Within r2SCAN+rVV10, Cs7SbH2Br2 [Imm2] is found to have an electric field gradient Vzz at Sb of 3.06 ×10²¹ V/m², an EFG asymmetry (Sb) of 0.19, a size of the Sb NMR quadrupolar coupling CQ of 40.2 MHz, a Sb NQR frequency ν_NQR (highest line) of 12.0 MHz, an electric field gradient Vzz at H of 0.094 ×10²¹ V/m² and an EFG asymmetry (H) of 0.25.

Ni2MgLa7 [P4/mbm] was studied in r2SCAN, where its electric field gradient Vzz at Mg equals 0.17 ×10²¹ V/m², its EFG asymmetry (Mg) equals 0.00, its size of the Mg NMR quadrupolar coupling CQ equals 0.803 MHz, its Mg NQR frequency ν_NQR (highest line) equals 0.241 MHz, its electric field gradient Vzz at Ni equals 6.26 ×10²¹ V/m² and its EFG asymmetry (Ni) equals 0.48.

C6H4N2O2S [P21/c] was studied in r2SCAN+rVV10, where its electric field gradient Vzz at S equals 21.3 ×10²¹ V/m², its EFG asymmetry (S) equals 0.53, its size of the S NMR quadrupolar coupling CQ equals 35.8 MHz and its S NQR frequency ν_NQR (highest line) equals 18.7 MHz.

Within r2SCAN+rVV10, C20H18Br4Cl2I2N2O2 [P-1] is found to have an electric field gradient Vzz at O of -17.6 ×10²¹ V/m², an EFG asymmetry (O) of 0.21, a size of the O NMR quadrupolar coupling CQ of 10.9 MHz, an O NQR frequency ν_NQR (highest line) of 3.25 MHz, an electric field gradient Vzz at N of -1.46 ×10²¹ V/m² and an EFG asymmetry (N) of 0.61.

ReBaF8 [P4/nmm] was studied in r2SCAN, where its electric field gradient Vzz at Ba equals 8.26 ×10²¹ V/m², its EFG asymmetry (Ba) equals 0.00, its size of the Ba NMR quadrupolar coupling CQ equals 47.1 MHz, its Ba NQR frequency ν_NQR (highest line) equals 23.6 MHz, its electric field gradient Vzz at Re equals -19.5 ×10²¹ V/m² and its EFG asymmetry (Re) equals 0.00.

VZr11O24 [P1] was studied in r2SCAN+U, where its electric field gradient Vzz at V equals 9.62 ×10²¹ V/m², its EFG asymmetry (V) equals 0.28, its size of the V NMR quadrupolar coupling CQ equals 12.1 MHz and its V NQR frequency ν_NQR (highest line) equals 2.57 MHz.

Al3RuY [Pm-3m] was studied in r2SCAN, where its electric field gradient Vzz at Y equals 9.19 ×10²¹ V/m², its EFG asymmetry (Y) equals 0.00, its electric field gradient Vzz at Ru equals 2.66 ×10²¹ V/m², its EFG asymmetry (Ru) equals 0.00, its size of the Ru NMR quadrupolar coupling CQ equals 29.6 MHz and its Ru NQR frequency ν_NQR (highest line) equals 8.88 MHz.

SnCrRh2 [I4/mmm] was studied in r2SCAN, where its electric field gradient Vzz at Sn equals -1.81 ×10²¹ V/m² and its EFG asymmetry (Sn) equals 0.00.